Calculated properties

Crystal	Space group	Functional	Result
LuZn<sub>3</sub>As<sub>3</sub>	P6<sub>3</sub>/mmc, hexagonal	DFT-HSE06	computed minimum vertical gap between the valence and conduction bands 1.41 eV; computed band-gap energy (incl. SOC) 0.68 eV
Mg<sub>3</sub>Sn(CO<sub>3</sub>)<sub>4</sub>	R32, rhombohedral	DFT-r2SCAN	minimum carbon–oxygen bond distance d<sub>min</sub> 1.28 Å; minimum magnesium–oxygen bond distance d<sub>min</sub> 2.03 Å; minimum tin–oxygen bond distance d<sub>min</sub> 2.48 Å